Computed values

Pt8Co2ZnHg (I4/mmm); vdW-DF2; enthalpy of formation: 0.0 eV atom⁻¹
MgCuGa (P-62m); HSE06 hybrid DFT; enthalpy of formation: -0.2 eV atom⁻¹
Ga3AlN2P2 (Cmm2); DFT (PBEsol); enthalpy of formation: -0.4 eV atom⁻¹
Sr2AuSb (No. 225); DFT (PBEsol); enthalpy of formation: -0.9 eV atom⁻¹
Cs2SrMgI2Br4 (I4/mmm); r2SCAN meta-GGA; enthalpy of formation: -2.1 eV atom⁻¹
HfTiSe2Te2 (No. 6); BEEF-vdW; enthalpy of formation: -1.0 eV atom⁻¹
VTi2SiC4 (No. 156); r²SCAN+SOC; enthalpy of formation: -0.2 eV atom⁻¹
CsVOBr3Cl (No. 1); TM (remark: doubtful: it includes the strain energy of another functional's geometry); enthalpy of formation: -1.6 eV atom⁻¹
MoO3 (No. 57); DFT-LDA (remark: doubtful: it includes the strain energy of another functional's geometry); enthalpy of formation: -2.3 eV atom⁻¹ [observed: MoO3 (Pnma): formation enthalpy = -754.3 kJ/mol]
chalcopyrite ZnGeP2 (I-42d); WC (remark: doubtful: it includes the strain energy of another functional's geometry); enthalpy of formation: -0.2 eV atom⁻¹ [observed: formation enthalpy = -96.7 kJ/mol, or -0.251 eV/atom]
Mg2Cd3ZnSe6 (No. 115); r2SCAN meta-GGA; enthalpy of formation: -1.0 eV atom⁻¹
CsKH2 (No. 160); vdW-DF; enthalpy of formation: -0.4 eV atom⁻¹